Computed values

1. rutile VO2 [P42/mnm]: PW91 magnetic moment 0.33 μB per atom
2. MnCdTe2 [#160]: BLYP (remark: not the ground state) magnetic moment 1.25 μB per atom
3. AlFe2W [#225]: WC (remark: not the ground state) magnetic moment 0.22 μB per atom
4. Co2CaPAs [#107]: LDA magnetic moment 0.21 μB per atom
5. ordered MnSe0.5Te0.5 [#156]: LDA (remark: not the ground state) magnetic moment 2.45 μB per atom
6. Fe3Mn [#10], under +2.25% shear between [001] and [010]: LDA (VWN) magnetic moment 1.69 μB per atom
7. Co2GaSn [P4/mmm], at 9 GPa: LDA magnetic moment 0.33 μB per atom
8. MnCdO2 [#166], -1.2% (0001) biaxial strain: PBEsol magnetic moment 1.24 μB per atom
9. RuCo2Cu [Cm], +1.5% biaxial strain in the (100) plane: PBEsol magnetic moment 0.89 μB per atom
10. NbHf2TiO8 [#35]: TPSS magnetic moment 0.08 μB per atom
11. Pt5Fe [#164]: PBEsol magnetic moment 0.59 μB per atom
12. CuCo [#187], uniaxial strain ∥ [11-20]: +2%, transverse dimensions constant: RPBE magnetic moment 0.82 μB per atom
13. ReSnS4 [#156], at 1 GPa: rev-vdW-DF2 magnetic moment 0.14 μB per atom
14. InVS2Se2 [Cm], +1.5% uniaxial strain along [001]: LDA magnetic moment 0.32 μB per atom
15. BiPb5Mn2O10 [#139]: PBE+U magnetic moment 0.39 μB per atom
16. Sc2FeNiO6 [P21/c]: PBE+U magnetic moment 0.00 μB per atom
17. NbFeSr4O8 [#65]: PBE+U magnetic moment 0.00 μB per atom
18. CdNdPd [P-62m]: PBEsol magnetic moment 1.22 μB per atom
19. AlFeY2O6 [#225], at 20 GPa: PBE+U magnetic moment 0.50 μB per atom
20. WTiS2Te2 [P-6m2]: LDA magnetic moment 0.00 μB per atom
21. MnMoCN [P-6m2], +1.12% shear strain between [0001] and [1-100]: PBEsol magnetic moment 0.42 μB per atom
22. Co5Pd3 [Pm], +1% biaxial strain in the (100) plane: r²SCAN magnetic moment 1.30 μB per atom
23. CoSe [#63]: PBE magnetic moment 0.00 μB per atom
24. TlFe3Te3 [#176]: PBEsol magnetic moment 0.90 μB per atom
25. Mn2CsP6O18 [#2]: r²SCAN magnetic moment 0.33 μB per atom
26. VBiTe3, atomically thin sheet, lattice parameters set to BiSbTe3 values: LDA magnetic moment 0.40 μB per atom
27. Fe2BaP2O8 [#2], under uniaxial strain of +1.6% in the [010] direction: PBE magnetic moment 0.62 μB per atom
28. Ge2MoCrTe6, atomically thin sheet, uniaxial strain of +2% in the sheet plane, transverse to the shortest primitive vector, no Poisson relaxation: PW91 magnetic moment 0.60 μB per atom
29. Fe4In2O9 [#55]: PBE+U magnetic moment 0.00 μB per atom
30. ordered CrS0.5Se0.5 [#99], lattice parameters set to Fe2SSe values: LDA (remark: doubtful) magnetic moment 0.20 μB per atom
31. Fe3Pt2Ni5 [C2/m], +3% biaxial strain in the (001) plane: LDA magnetic moment 1.22 μB per atom
32. YCrO3 [R-3c], -1.5% biaxial strain in the (0001) plane, other dimensions held: r²SCAN magnetic moment 0.00 μB per atom